| Crystal | Symmetry | System | Functional | Remark | Calculated lowest direct bandgap [eV] |
|---|---|---|---|---|---|
| YSc2AlN4 | C2/m | - | GGA-PBEsol | - | 1.127 |
| InBiPBr | - | 2D sheet, +4% in-plane biaxial strain | MS2 | doubtful: the gap is so narrow that the bands may be crossed or inverted | 0.089 |